First-principles data

When trigonal In4N3P (space group No. 156) is calculated with MS1, the formation energy is 0.15 eV/atom.